Calculations on a Si dangling bond (backed by two Si and one Ge) with N in place of the Si near the interface of HfO2/SiO2 on Si0.75Ge0.25(001) strained to Si (distance into Si0.75Ge0.25 from interface 1: 0.5 Å (upper (001) face of Si0.75Ge0.25, SiO2 overlayer)) with HISS (remark: one site in one model; one charge is only metastable; the same calculation in HSE06 missed its lab check) yield a thermodynamic charge transition level ε(0/-1) referenced to the Si0.75Ge0.25 valence band maximum of 1.26 eV and a thermodynamic charge transition level ε(-1/-2) referenced to the Si0.75Ge0.25 valence band maximum of 1.39 eV.